First-principles data

crystal; space group; theory; remark; alloy formation enthalpy from the R3̄m parent compounds TaSe₂ and TaS₂ [meV/atom]
Ta4Se3S5; Cm; SevenNet-0 (machine-learned potential); doubtful: it includes the strain energy of another functional's geometry; 3.660